RPBE//rev-vdW-DF2 run on HCN adsorbed on Ru(0001) with a precoverage of 9.8 CH nm⁻², 1.02 nm² cell (remark: the same calculation in rev-vdW-DF2 missed its lab check on clean surfaces) finished: chemisorption or physisorption energy (negative if bound) = -0.53 eV, coverage-induced change in adsorption energy from the clean surface (positive if weaker) = 0.68 eV
ωB97M-V//r2SCAN+rVV10 run on H2O adsorbed on amorphous SiO2 with 4.1 OH per nm², coverage 0.69 per nm², intact (remark: the same calculation in r2SCAN+rVV10 missed its lab check; one small patch, and a learned potential made the glass; the surface is metastable, as it has a lower form) finished: E_slab+ads − E_slab − E_ads,free = -0.71 eV
rev-vdW-DF2//r2SCAN+rVV10 run on atomic H adsorbed on a free monolayer of WSe2, coverage 0.66 per nm² (remark: not checked against measurements) finished: E_slab+ads − E_slab − E_ads,free = -1.02 eV, adsorption energy relative to ½ H2 = 1.41 eV
rev-vdW-DF2 run on N2 on unpassivated, bare Rh(111), coverage 1.01 per nm², intact (remark: the same calculation in r2SCAN+rVV10 missed its lab check) finished: E_slab+ads − E_slab − E_ads,free = -0.64 eV
rev-vdW-DF2//r2SCAN+rVV10 run on Zr(NEtMe)4 adsorbed on fluorinated α-Al2O3(0001), with 15.3 bridging F per nm², coverage 0.73 per nm², intact (remark: not checked against measurements) finished: E_slab+ads − E_slab − E_ads,free = -0.61 eV
HSE06-D3//r2SCAN+rVV10 run on AlMeCl2 adsorbed on hydroxylated monoclinic HfO2(-111), with 2.3 terminal OH and 2.3 bridging OH per nm², coverage 0.76 per nm², intact (remark: not checked against measurements; counts from the monomer, though the vapour can be largely dimers; a bond of the surface opens) finished: E_slab+ads − E_slab − E_ads,free = -3.38 eV
HSE06-D3//r2SCAN+rVV10 run on AlMe2(OiPr) adsorbed on Si(111), with one H on each top Si atom, coverage 0.87 per nm², intact (remark: not checked against measurements; counts from the monomer, though the vapour can be largely dimers) finished: E_slab+ads − E_slab − E_ads,free = -0.64 eV
RPBE//rev-vdW-DF2 run on HCl adsorbed on the Cl-precovered Si-terminated C54-TiSi2(111) surface (10.3 Cl/nm²), 1.36 nm² cell (remark: the same calculation in rev-vdW-DF2 missed its lab check on clean surfaces; the surface itself rearranges; the layer rearranges into a lower form than its reference; an adsorbed state may be short-lived; the layer has a lower arrangement that the search missed; may include a further rebuilding of the surface) finished: chemisorption or physisorption energy (negative if bound) = 0.08 eV, coverage-induced change in adsorption energy from the clean surface (positive if weaker) = 0.05 eV
HSE06-D3//r2SCAN+rVV10 run on NH3 adsorbed on fluorinated bixbyite Y2O3(111), with 9.3 F per nm², coverage 0.52 per nm², intact (remark: not checked against measurements; one of several forms of this termination) finished: E_slab+ads − E_slab − E_ads,free = -0.98 eV
rev-vdW-DF2 run on NiI2 adsorbed on Ni/Si-terminated NiSi(111) (remark: this method missed its lab check; some starts fell apart, so it may be short-lived) finished: chemisorption or physisorption energy (negative if bound) = -4.26 eV, energy of formation from Ni(s), HI(g) and H2(g) = -3.38 eV
r2SCAN+rVV10 run on Hf(MeCp)2Me(OMe) adsorbed on bare Mo(110), coverage 0.65 per nm², intact (remark: this method missed its lab check; partly dissociated, with a bond stretched by over 18%; at best metastable, as a reacted form is lower in r2SCAN+rVV10) finished: E_slab+ads − E_slab − E_ads,free = -2.38 eV
optB88-vdW//rev-vdW-DF2 run on SiHF3 adsorbed on the (110) facet of tetragonal-phase MoSi2 terminated by molybdenum and silicon (remark: the same calculation in rev-vdW-DF2 missed its lab check) finished: chemisorption or physisorption energy (negative if bound) = -1.06 eV, energy of formation from HF(g), SiH4(g) and H2(g) = -5.13 eV
vdW-DF2 run on adsorbed H atom on the bare (111) surface of nickel, coverage 1.20 per nm² (remark: the same calculation in r2SCAN+rVV10 missed its lab check) finished: E_slab+ads − E_slab − E_ads,free = -2.70 eV, adsorption energy relative to ½ H2 = -0.25 eV
rev-vdW-DF2 run on CH3I on unpassivated, bare Cu(111), coverage 1.14 per nm², intact (remark: the same calculation in r2SCAN+rVV10 missed its lab check) finished: E_slab+ads − E_slab − E_ads,free = -0.58 eV
rev-vdW-DF2 run on Hacac adsorbed on Si-terminated MnP-type RhSi(011) (axes b < a < c), Hacac: acetylacetone (enol) (remark: this method missed its lab check) finished: chemisorption or physisorption energy (negative if bound) = -1.43 eV, energy of formation from CH4(g), H2O(g) and H2(g) = 3.87 eV
HSE06-D3//r2SCAN+rVV10 run on adsorbed HfCl4 on a fluorinated wz-ZnO (10-10) surface carrying 11.9 F atoms per nm², coverage 0.75 per nm², intact (remark: not checked against measurements; the surface is metastable, as it has a lower form; at best metastable, as a reacted form is lower in r2SCAN+rVV10; a bond of the surface opens) finished: E_slab+ads − E_slab − E_ads,free = -2.16 eV